crystal & symmetry & case & method & remark & result \\
\hline
GaN(10-10) with one OH on each top Ga and one H on each top N & - & recoil ejection of Ga(OH) from the surface, Ga(OH) with 3 Ga-N bonds to the surface given a translational kick straight out along the normal, its Ga starting 2.15 Å under the highest atom, in a 0.99 nm² cell at 0 K & r²SCAN & - & mean length of its Ga-N bonds to the surface (before the kick) 1.95 Å; Ga-O bond length within the group (before the kick) 1.83 Å; O-H bond length within the group (before the kick) 0.97 Å; total Bader charge of the group (before the kick) 1.03 e; Bader charge of the kicked Ga (before the kick) 1.69 e; mean Bader charge of the N bonded to it (before the kick) -1.58 e \\
the gas-phase protolysis SiHCl2I + HI → SiHClI2 + HCl & - & - & ωB97X-D3(BJ) & - & activation entropy at 298 K and 1 bar (from separated reactants, singlet path) -144.5 J/(mol K); zero-point contribution to the activation enthalpy (from separated reactants, singlet path) 1.0 kJ/mol \\
Zr4Al3 & P6/mmm & interstitial O next to a vacancy of Al & r²SCAN & - & relaxation volume (189-site supercell) 6.6 Å³; distance from the defect atom to the nearest Zr atom 2.01 Å; distance from the O defect atom to the center of the vacant site 2.66 Å \\
Be:ZrO2 in the antipolar Pbca phase, 3.12 cation% Be, with compensating V_O on 1.56% of O sites & - & epitaxially strained to the (001) plane of the polar phase at -2% biaxial strain, in its own lowest-energy orientation, single Zr31BeO63 SQS & HSE06 on r2SCAN+rVV10 geometries & not checked against measurements & highest filled level relative to the polar Pca21 film's (aligned at the anions) -0.07 eV; lowest empty level relative to the polar Pca21 film's (aligned at the anions) 0.05 eV \\
amorphous In-Ga oxide (In:Ga = 1:2) & - & O atom (bonded to 1 In and 2 Ga; 3.56 Å from the defect) at an O vacancy holding one H (charge -1; as H on metal; the missing O was bonded to 1 In and 2 Ga; nearest metals Ga at 1.6 Å, In at 1.7 Å, Ga at 2.1 Å, Ga at 3.2 Å and Ga at 3.8 Å) & r²SCAN & not checked against measurements; a learned potential made the glass; metals trap two of the electrons, and in HSE06 such forms are almost never as stable as charge +1; without the cell's charged background, about 0.2 eV higher per unit of positive charge; with the core hole its sign may differ & initial-state O 1s binding-energy shift (relative to its element's mean in the defect-free film) -0.31 eV; initial-state O 1s binding-energy shift (relative to the same atom without the defect) -0.10 eV \\
H interstitial near the a-Al2O3/β-Ga2O3(-201) interface & - & 0.2 Å into the β-Ga2O3 from interface 1, bonded to 1 O at charge +1, bonded to 3 Al at charge -1 & HSE & one site in one model; this method missed its lab check & isotropic H-1 hyperfine coupling of the atom with the most spin (charge state 0) 847.0 MHz \\
OH-terminated α-cristobalite SiO2(101) with 4.9 single Si-OH groups per nm² & - & band of the antisymmetric Ru-C stretch of C bonded to O and Ru (one mode per cell) at the reacting site after the step O-H* + RuCpEt(CO)2 → O-Ru(C5H5)(CO)2* + C2H6, in-plane cell area of 1.6 nm² & GGA-PBEsol & not checked against measurements; the product may have lower forms & infrared intensity (per cell, field normal to the surface) 0.4 km/mol \\
gas-phase dissociative electron attachment e⁻ + RhCp(NH3) → Rh(NH3)⁻ (as loosely held pieces) + Cp & - & - & B2GP-PLYP-D3(BJ)//ωB97X-D3(BJ) & not checked against measurements & thermochemical threshold energy at 0 K 3.14 eV \\
TiSi2 & Fddd, No. 70 & suspended (010)-oriented film, 0.62 nm in thickness,, a the smallest lattice constant and c the largest, thickness 9 atomic layers, Si outermost on each face with the cut 0.72 Å above the next Ti layer, ordered one-sided adsorption of 4.9 H atoms per square nanometer on top & r²SCAN & - & relaxed interlayer spacing (layers 1 and 2 from the top) 0.726 Å; relaxed interlayer spacing (layers 2 and 3 from the top) 0.692 Å; relaxed interlayer spacing (layers 3 and 4 from the top) 0.513 Å \\
reaction of WCl4I with HI to form WCl3I2 and HCl in the gas phase & - & - & transition-state theory with Eckart tunneling on PBE0-D3(BJ)//ωB97X-D3(BJ) & the same calculation in ωB97M-V missed its lab check on rates; strong spin-orbit coupling is left out & log10 of the rate constant in cm³ molecule⁻¹ s⁻¹ (100 °C, high-pressure limit) -14.8; log10 of the rate constant in cm³ molecule⁻¹ s⁻¹ (200 °C, high-pressure limit) -14.5; log10 of the rate constant in cm³ molecule⁻¹ s⁻¹ (300 °C, high-pressure limit) -14.3; log10 of the rate constant in cm³ molecule⁻¹ s⁻¹ (400 °C, high-pressure limit) -14.2 \\
interstitial hydrogen near the interface between Si2N2O and Si(001) & - & 0.5 Å into the Si from interface 1, bonded to 1 Si at charge +1, bonded to 1 Si at charge -1 & HISS & one site in one model; includes a wider rearrangement of the stack; not converged with the cell's size; the same calculation in HSE06 missed its lab check & transition level above valence band of Si (+1/-1) 0.98 eV \\
reaction Ni(CH2CHCH2)(Cp)* → Ni(cyclo[CCHCHCHCH])(CH2CHCH2)* + H* on Al-terminated Ni2Al3(10-11) & - & - & rev-vdW-DF2 & this method missed its lab check; the path may rise further; only an estimate, as no saddle converged & activation barrier from the adsorbed reactant 0.03 eV; energy of the transition state relative to the gas-phase reactant -1.13 eV \\